Computed values

compound  case  theory  remark  change in work of separation per unit area, solute on the TaN fracture surface [J/m^2]
substitutional Cl_Si at the coincidence boundary between B20 CoSi (001) and TaN (0001) in the WC structure with Ta termination  one solute per 1.54 nm² of interface, lattice-matched at 8:21 surface cells with a 0° twist, mismatch strain of -0.5% and -1.5% taken up by TaN  r²SCAN  this method missed its lab check; an idealized interface, with no sites tried inside the TaN; r2SCAN probably overstates its magnetism; the host has moments that may be an artifact; the interface was relaxed in a higher electronic state; the conductor would break within itself first  -0.42